DFT results

At the DFT-r2SCAN level, Hf2CuAs [P21/m] shows a V/N of 17 Å3/atom.
At the r²SCAN+rVV10 level, N2SeS2O2 [C2/c] shows an electron effective mass m_e* at 5° from a of 1.8 mₑ, an electron effective mass along the b axis of 5.2 mₑ and a m_e* (5° from c*) of 14 mₑ.
According to DFT-r2SCAN, LaMg2Au4Zn [R-3m] has a n(Zn 3d) per atom summed over filled states of 10 and a zinc 3d band centre (filled states only, Fermi level at zero) of -7.75 eV.
According to r²SCAN+rVV10, C4H6N2O [C2/c] has a density of states effective mass for electrons of 5.5 mₑ, a CB effective density of states at 300 K of 3.2e+20 cm^-3, an energy offset of the second conduction band from the first of 0.00 eV, a hole effective mass of 2.7 mₑ, a density of states effective mass of holes of 2.7 mₑ and an effective density of states for holes at T = 300 K of 1.1e+20 cm^-3.
At the DFT-r2SCAN level, Mn2Rh4Ir3 [C2/m] shows a maximum local spin magnetic moment μ_spin within a sphere of 3.63 Bohr magnetons.
According to DFT-r2SCAN, Na3PtPu3S8 [R-3m] has a calculated minimum direct band gap of 0.37 eV and a calculated fundamental gap including spin–orbit effects of 0.15 eV.
According to r²SCAN shifted to the HSE06 gap, K4ReO5 [I4] has a calculated energy difference ΔE (absorption onset minus band gap) of 0.04 eV, an optical absorption edge at 10 μm⁻¹ (direct transitions only) of 2.19 eV, an optical absorption coefficient for vertical transitions at a wavelength of 589 nm of 0.00 per μm and a limiting efficiency of a 0.5-micrometre-thick solar cell based on the direct absorption spectrum of 10.2 %.
At the DFT-HSE06 level, Rb5O2Br [Cmcm] shows a calculated energy band gap of 1.7 eV.
At the r²SCAN+U level, MgCoMn3O8 [C2/m] shows a ∂E_g/∂p of -3.6 meV/GPa, a calculated band gap volume deformation potential of 0.40 eV, a calculated volume deformation potential of the minimum direct band gap of 0.40 eV, a volume scaling exponent of the magnetic moment of 0.33 and a B of 111 GPa.
According to DFT-r2SCAN, Sr3TaO6 [C2/m] has a Fermi-level density of states g(E_F) in the presence of SOC of 0.41 per eV per atom.
At the r²SCAN+U level, Mg4VO5 [I4/m] shows an E_form of -2.9 eV atom⁻¹.
According to DFT-r2SCAN, CsCN5 [P2_1/c] has a C11 of 29.6 GPa, a C12 of 18.2 GPa, a C13 of 15.8 GPa, a C22 of 23.6 GPa, a C23 of 16.6 GPa and a C33 of 32.8 GPa.